Calculated properties

Q: What does rev-vdW-DF2 give for an adlayer of CO on Co/Si-terminated CoSi2(110) (1.21 nm² cell)?
A: The work function at an adsorbate density of 5.8 nm⁻² is 5.94 eV, the adsorbate Bader charge, averaged over the adlayer, at 5.8 adsorbates/nm² is -0.30 e, the work function at an adsorbate density of 6.6 nm⁻² is 6.08 eV, the adsorbate Bader charge, averaged over the adlayer, at 6.6 adsorbates/nm² is -0.38 e, the work function at an adsorbate density of 8.2 nm⁻² is 6.30 eV and the adsorbate Bader charge, averaged over the adlayer, at 8.2 adsorbates/nm² is -0.48 e.

Task: estimate the HSE result for an As atom (bonded to 4 In at 2.61 to 2.89 Å; 1.9 Å into the InAs from the interface) in a stack of HfO2 on In-terminated InAs(001) (remark: one small model of the interface).
Answer: IAO-derived net atomic charge q(As) in the ground state -0.28 e

Task: estimate the optB88-vdW//rev-vdW-DF2 result for c-CH(SiCl₃)CHCHCHCH on NiSi(111) with mixed Ni/Si termination (remark: the same calculation in rev-vdW-DF2 missed its lab check).
Answer: energy of adsorption (negative = exothermic) -1.90 eV and formation energy (gas-phase reference states: HCl, SiH₄, CH₄, H₂) 1.42 eV

Task: estimate the GGA-PBEsol result for hexagonal close-packed osmium.
Answer: a-axis lattice constant 2.7287 angstrom and c 4.3083 angstrom
When it is measured, a = 2.735, c = 4.318 Å (hcp).

Q: What does HSE06 on r²SCAN geometries (VASP) give for interstitial Na at the I3 (T2) stacking fault on (0001) in elemental silicon (P6₃/mmc) (charge q = +1, vs. its ground-state bulk site) (remark: not checked against measurements)?
A: The site energy at 0.0 Å from the fault center with 6 Si neighbors is 0.008 eV.

Q: What does PBEsol ΔSCF on r²SCAN+rVV10 geometries give for a surface Al atom (bonded to F and 3 O; 1.6 Å below the adsorbate-free surface's top heavy atom) beside intact adsorbed AlMe3 on amorphous Al₂O₃ with 7.2 F atoms/nm² (θ = 0.90 nm⁻²) (remark: its lab check passed, but had no case like this; one small patch, and a learned potential made the glass; the surface is metastable, as it has a lower form; partly dissociated, with a bond stretched by over 18%; at best metastable, as a reacted form is lower; a bond of the surface opens)?
A: The Al 2p3/2 core-level shift with respect to the substrate line is -0.06 eV.

Task: estimate the r²SCAN molecular dynamics result for one impact of a neutral 15 eV Ar atom on clean W(110) (incidence along the surface normal, impact parameter 0.87 Å with respect to first-layer W and 0.84 Å with respect to W at 2.1 Å depth, surface temperature 0 K, depth counted downward from the top host atom) (remark: one trajectory, not a mean).
Answer: net potential-energy increase ΔEp after 162.3 fs 3.45 eV and net potential-energy increase ΔEp after 246.3 fs 2.64 eV

Task: estimate the RPBE//rev-vdW-DF2 result for the reaction MoO2Cl2* → MoO2Cl* + Cl* on Mo(110) (remark: this method puts whole depositions too far uphill).
Answer: ΔE_rxn (species adsorbed separately) -0.48 eV